First-principles data

crystal; symmetry; system; functional; formation energy [eV atom⁻¹]
hexagonal CuZn2O3; P63/mmc; -; DFT (r2SCAN); -1.2
orthorhombic CaFeRuO4; Pnma; -; r2SCAN+U; -1.9
Ga2SiTe5; C2; -; r2SCAN+rVV10; -0.2
monoclinic PdGa2Te4; C2/m; spin polarization neglected; r2SCAN+rVV10; -0.4
orthorhombic ScRhSi; Pnma; -; DFT (r2SCAN); -1.2
BiPtAlSe4; P21/m; -; r2SCAN+rVV10; -0.6
Cr2TiN2; C2/m; -; DFT (r2SCAN); -1.0
cubic LiSrP; F-43m; -; DFT (r2SCAN); -1.0